Computed values

Ga3PAs2 (I-4m2) / MACE-MPA-0 (machine-learned potential) / volume: 22.7 Å³/atom
TiSi3O8 (C222, #21) / r2SCAN meta-GGA (remark: doubtful: it includes the strain energy of another functional's geometry) / energy of mixing from TiO2 and SiO2 in the I41/amd structure: 57.09 meV/atom